Simulation summary

ordered Ba$_{0.25}$Sr$_{0.75}$S in P4/mmm, #123 by DFT-r2SCAN -> reciprocal of the direction-averaged inverse hole effective mass 0.579 m_e, Voigt–Reuss–Hill shear modulus 31.89 GPa, aggregate Young's modulus Y (VRH) 78.88 GPa, second-order elastic constant C$_{11}$ 89.89 GPa, second-order elastic constant C$_{12}$ 41.33 GPa
Au$_2$CaSiTe$_4$ in I-42m, #121 by LDA+U (remark: doubtful: the gap is so narrow that the bands may be inverted) -> reciprocal of the direction-averaged inverse hole effective mass 0.272 m_e
lithium calcium iodide (Li$_2$CaI$_4$) in C2/m, #12 by DFT-r2SCAN -> reciprocal of the direction-averaged inverse hole effective mass 0.860 m_e
ordered In$_{0.125}$Al$_{0.875}$As$_{0.625}$P$_{0.375}$ in R3m, #160 by DFT-PBEsol -> reciprocal of the direction-averaged inverse hole effective mass 0.285 m_e
potassium sodium arsenide (KNa$_2$As) in Fm-3m, #225 by DFT (LDA) -> reciprocal of the direction-averaged inverse hole effective mass 0.204 m_e, Voigt–Reuss–Hill shear modulus 16.84 GPa, aggregate Young's modulus Y (VRH) 41.65 GPa, second-order elastic constant C$_{11}$ 43.45 GPa, second-order elastic constant C$_{12}$ 17.86 GPa
ordered Mg$_{0.25}$Cd$_{0.75}$Te$_{0.25}$S$_{0.75}$ in Cm, #8 by DFT-PBEsol -> reciprocal of the direction-averaged inverse hole effective mass 0.328 m_e, Voigt–Reuss–Hill shear modulus 16.20 GPa, aggregate Young's modulus Y (VRH) 44.16 GPa, ω$_{max}$(Γ) of the simulation cell 334.6 cm^-1, ΔE$_{mix}$ vs. I-42m MgCd$_3$Te$_4$ and I-42m MgCd$_3$S$_4$ 21.83 meV per atom, Hill-averaged Poisson ratio 0.363
hafnium niobium vanadium sulfide (Hf$_2$Nb$_5$VS$_{12}$) in P1, #1 by DFT-r2SCAN (remark: doubtful) -> reciprocal of the direction-averaged inverse hole effective mass 6.477 m_e
Pb$_4$HgSTe$_4$ in R3m, #160 by rVV10 -> reciprocal of the direction-averaged inverse hole effective mass 0.180 m_e
Li$_2$CdSiSe$_4$ in I-42m, #121 by DFT-r2SCAN -> reciprocal of the direction-averaged inverse hole effective mass 1.266 m_e
Ba$_4$Zn$_2$BiAsSb$_2$ in Pm, #6 by DFT-HSE06 (remark: doubtful) -> reciprocal of the direction-averaged inverse hole effective mass 0.342 m_e
rubidium aluminum bromide (RbAlBr$_6$) in P1, #1 by mBEEF (remark: doubtful) -> reciprocal of the direction-averaged inverse hole effective mass 3.797 m_e
AlGeP in P3m1, #156 by DFT (LDA) -> reciprocal of the direction-averaged inverse hole effective mass 0.153 m_e
calcium manganese oxide (CaMn$_2$O$_8$) in P-3m1, #164 by optB88-vdW (remark: doubtful) -> reciprocal of the direction-averaged inverse hole effective mass 2.684 m_e
copper gallium scandium telluride (Cu$_2$GaScTe$_4$) in I-4, #82 by DFT-PBEsol (remark: doubtful) -> reciprocal of the direction-averaged inverse hole effective mass 1.158 m_e
ordered CsRb$_{0.5}$K$_{0.5}$ClF in P2/m, #10 by DFT-r2SCAN (remark: doubtful) -> reciprocal of the direction-averaged inverse hole effective mass 4.803 m_e
MgLiCuSnSe$_4$ in I-4, #82 by MS1 -> reciprocal of the direction-averaged inverse hole effective mass 0.456 m_e